First-principles data

## VNiPt2 intermetallic [I4/mmm, No. 139]
r²SCAN results
average V Bader charge: 1.37 e
average Ni Bader charge: 0.11 e
average Pt Bader charge: -0.74 e

## KCdGeBr5 [C2/c]
r²SCAN+SOC results
spin-orbit-induced spin splitting in the valence band: 0.00 meV
valence-band linear Rashba/Dresselhaus spin-splitting coefficient: 0.00 eV Å
SOC-induced conduction-band spin splitting: 0.00 meV
conduction band spin splitting parameter αc: 0.00 eV Å

## ScTi2Mn9 intermetallic [R-3m, No. 166]
r²SCAN results
DOS(EF): 0.50 per eV per atom

## Rb6AuI3Cl2 [C2/m]
r²SCAN+rVV10 results
per-atom electron population of the occupied Cl(3p) states: 5.8
VBM-referenced center of mass of the occupied Cl 3p partial DOS: -1.76 eV

## Y10RuCd3 intermetallic [P63/mmc, No. 194]
r²SCAN results
DOS(EF): 0.70 per eV per atom

## La2CoS (lanthanum cobalt sulfide) [Cmcm, No. 63]
r²SCAN+rVV10 results
DOS(EF): 0.43 per eV per atom

## La4GeCBi [Cmcm]
r²SCAN results
average La Bader charge: 1.43 e
average Ge Bader charge: -2.03 e
average C Bader charge: -1.94 e
average Bi Bader charge: -1.76 e

## FrPaO3 [Pm-3m]
r²SCAN results
average QTAIM atomic volume of Fr: 30.2 Å3
average QTAIM atomic volume of Pa: 15.9 Å3
average QTAIM atomic volume of O: 14.2 Å3

## Cs2PdH6 (cesium palladium hydride) [Fm-3m, No. 225]
HSE results
calculated smallest direct band-gap energy Eg,dir: 4.39 eV
bandgap calculated with spin–orbit coupling (SOC): 4.38 eV

## TbAu2Al2 intermetallic [P4/nmm, No. 129]
r²SCAN results
remark: metallic, and in good metals electrons carry most of the heat
electronic part of the thermal conductivity at room temperature derived from the electrical resistivity via the W–F law: 40 W/(m K)
Pugh ratio (K/G): 2.85
longitudinal wave velocity: 4.02 km s⁻¹
shear wave velocity: 1.96 km s⁻¹
average acoustic velocity: 2.21 km s⁻¹
T_Debye: 244 K
minimal lattice thermal conductivity (k_min): 0.61 W/(m K)

## Ti2RuAl3 intermetallic [P63/mmc, No. 194]
r²SCAN results
average Ti Bader charge: 1.18 e
average Ru Bader charge: -4.35 e
average Al Bader charge: 0.66 e

## SrCuCmS3 [Cmcm, No. 63]
r²SCAN shifted to the HSE06 gap results
refractive index along the a axis at 589 nm: 2.68
refractive index nb at 589 nm: 2.56
refractive index at 589 nm for light polarized along c: 2.69

## KTlCaCl6 [P-31c]
HSE results
calculated electronic band gap: 3.9 eV

## BaCuGe3 (barium copper germanide) [I4mm, No. 107]
r²SCAN results
compression modulus: 66 GPa

## DyI3O9 [P21/c, No. 14]
HSE results
remark: 4f levels left out
calculated smallest direct band-gap energy Eg,dir: 4.96 eV
bandgap calculated with spin–orbit coupling (SOC): 4.86 eV
calculated direct band gap with SOC: 4.92 eV

## CrNi12Si3 [P4/mmm]
r²SCAN results
compression modulus: 229 GPa